- orthorhombic Mo7Ta in Pmmm: DFT-r2SCAN absorption of a small sphere in water (400 to 700 nm) 9.4 μm²/μm³, absorption of a small sphere in water (700 to 1350 nm) 4.1 μm²/μm³
- tetragonal Al3AgLa in I4mm: DFT-r2SCAN absorption of a small sphere in water (400 to 700 nm) 13 μm²/μm³, absorption of a small sphere in water (700 to 1350 nm) 4.5 μm²/μm³
- Sc2Zr3Ru2 in C2/m: DFT-r2SCAN absorption of a small sphere in water (400 to 700 nm) 13 μm²/μm³, absorption of a small sphere in water (700 to 1350 nm) 4.8 μm²/μm³
- rhombohedral Zn2Cu7Y3 in R-3m: DFT-r2SCAN absorption of a small sphere in water (400 to 700 nm) 27 μm²/μm³, absorption of a small sphere in water (700 to 1350 nm) 3.8 μm²/μm³
- HfRuAl3 in Pm-3m: DFT-r2SCAN absorption of a small sphere in water (400 to 700 nm) 14 μm²/μm³, absorption of a small sphere in water (700 to 1350 nm) 5.2 μm²/μm³
- hexagonal PtBaSb in P63/mmc: r2SCAN+rVV10 absorption of a small sphere in water (400 to 700 nm) 30 μm²/μm³, absorption of a small sphere in water (700 to 1350 nm) 4.8 μm²/μm³
- tetragonal Pt2Ti2Y in I4/mmm: DFT-r2SCAN absorption of a small sphere in water (400 to 700 nm) 18 μm²/μm³, absorption of a small sphere in water (700 to 1350 nm) 6.8 μm²/μm³
- cubic Al10Nb in Fd-3m: DFT-r2SCAN absorption of a small sphere in water (400 to 700 nm) 9.2 μm²/μm³, absorption of a small sphere in water (700 to 1350 nm) 2.6 μm²/μm³
- tetragonal ZnCuLaSi2 in I-4m2: DFT-r2SCAN absorption of a small sphere in water (400 to 700 nm) 12 μm²/μm³, absorption of a small sphere in water (700 to 1350 nm) 5.3 μm²/μm³
- tetragonal Al2ZrSc3 in P4/mmm: DFT-r2SCAN absorption of a small sphere in water (400 to 700 nm) 15 μm²/μm³, absorption of a small sphere in water (700 to 1350 nm) 4.9 μm²/μm³
- hexagonal AlRu3Sc2 in P63/mmc: DFT-r2SCAN absorption of a small sphere in water (400 to 700 nm) 11 μm²/μm³, absorption of a small sphere in water (700 to 1350 nm) 4.0 μm²/μm³
- orthorhombic Rh4Mo3 in Immm: DFT-r2SCAN absorption of a small sphere in water (400 to 700 nm) 7.1 μm²/μm³, absorption of a small sphere in water (700 to 1350 nm) 2.6 μm²/μm³